Formula  Symmetry  Case  Theory  Remark  Result
GaInPSb  P3m1, No. 156  -  HSE06  -  average volume per atom 27.2 Å^3/atom
AuPS2  Pm  -  vdW-DF2  -  frequency of the lowest Γ-point optical mode (negative values denote imaginary frequencies) 81.42 1/cm
BeHgS2  I-42d  -  r²SCAN  -  formation energy from the elements -0.71 eV per atom
M'-type TaYO₄  -  ε_biax = -1% in the (100) plane  r²SCAN  -  frequency of the lowest Γ-point optical mode (negative values denote imaginary frequencies) 122.8 1/cm; mean electronic dielectric constant ε∞ 4.323; zero-frequency electronic refractive index (directional average) 2.079
SnGe₇Si₄  P1, No. 1  ε_biax = +1.6% in the (001) plane  r²SCAN  -  elastic strain energy 6.502 meV atom⁻¹; mean in-plane stress (negative in compression) 2.782 GPa
Tl₃NaBr₄  Cmmm, No. 65  -  r²SCAN  -  longest Na bond length in the first coordination shell 3.128 Å
AlAgTe₂  Pmn2₁, No. 31  -  rev-vdW-DF2  -  density of states N(E) averaged over approximately EF ± 0.2 eV 0.034 states/eV per atom
Se₂I₂BrCl  P1, No. 1  -  r2SCAN+D3(BJ)  -  average volume per atom 37.0 Å^3/atom
Nb₃HfP₂  I4mm, No. 107  -  PET-OMAD-S (machine-learned potential)  without LO-TO splitting  highest Γ-point phonon frequency 368 1/cm
MoSi2-type AlCr₂  -  ε_biax = +0.8% in the (110) plane  HISS  -  density of states N(E) averaged over approximately EF ± 0.2 eV 0.383 states/eV per atom; Fermi-surface average of vF 5.572 10⁵ m/s; elastic strain energy 2.177 meV atom⁻¹; mean in-plane stress (negative in compression) 3.480 GPa
VZrCSi  P3̄m1, No. 164  -  PBEsol  -  K0 182 GPa
WZn2Ga  P4/mmm  -  PET-OMat-S (machine-learned potential)  without LO-TO splitting  highest Γ-point phonon frequency 218 1/cm
CuSiSbS  R3m, No. 160  -  PBEsol  -  elastic stiffness c33 148.5 GPa; elastic stiffness c44 26.44 GPa; Poisson's ratio (Voigt–Reuss–Hill average) 0.283; polycrystalline longitudinal sound velocity 4.978 km/s; vt (polycrystal) 2.737 km/s; Debye characteristic temperature from elastic data 327.9 K
AlGaBN₃  Imm2, No. 44  -  PBEsol  -  frequency of the lowest Γ-point optical mode (negative values denote imaginary frequencies) 203.0 1/cm; mean electronic dielectric constant ε∞ 5.193; zero-frequency electronic refractive index (directional average) 2.279
ZrHf₃N₂S₂  P3m1, No. 156  -  LAK  -  density of states N(E) averaged over approximately EF ± 0.2 eV 0.391 states/eV per atom
Li4BaSb2  R-3m  -  PET-MAD-S 1.6 (machine-learned potential)  -  average volume per atom 24.8 Å^3/atom